Relaxed structures from a DFT study of the gas-phase protolysis Ir(CH2CHCHCH2)Cp + HCOOH → Ir(CH2CHCHCH2)(HCOO) + CpH

They can include metastable forms and fragments. Learned potentials proposed many of the starting structures.

A free molecule (5 C, 7 H, 1 Ir and 2 O atoms, singlet), relaxed in ωB97X-D3(BJ):
15
pbc="F F F"
Ir -0.415 0.111 0.171
C 1.156 -1.169 0.652
H 1.167 -1.608 1.656
H 1.3 -1.899 -0.153
C 1.627 0.173 0.534
H 2.01 0.737 1.389
C 1.312 0.878 -0.686
H 1.462 1.961 -0.726
C 0.556 0.173 -1.671
H 0.828 -0.842 -1.982
H 0.101 0.775 -2.465
O -2.443 0.677 -0.269
C -2.817 0.18 0.833
H -3.878 0.237 1.14
O -1.965 -0.383 1.579

The reactants' complex (10 C, 13 H, 1 Ir and 2 O atoms, singlet), relaxed in ωB97X-D3(BJ):
26
pbc="F F F"
Ir -0.026 0.557 0.364
C -0.34 0.979 -1.699
H -1.121 0.373 -2.173
H 0.546 1.107 -2.328
C -0.722 2.111 -0.888
H -0.215 3.079 -0.927
C -1.689 1.839 0.133
H -1.934 2.598 0.881
C -2.143 0.469 0.21
H -2.71 0.197 1.107
H -2.51 -0.029 -0.695
C 0.489 -0.414 2.264
H -0.253 -0.752 2.986
C 1.138 0.86 2.264
H 0.96 1.667 2.974
C 2.047 0.893 1.16
H 2.691 1.727 0.883
C 1.965 -0.366 0.483
H 2.517 -0.667 -0.405
C 1.018 -1.191 1.173
H 0.788 -2.229 0.94
O 1.252 -2.593 -1.81
C 0.087 -2.86 -1.968
H -0.27 -3.707 -2.59
O -0.946 -2.213 -1.435
H -0.621 -1.436 -0.906
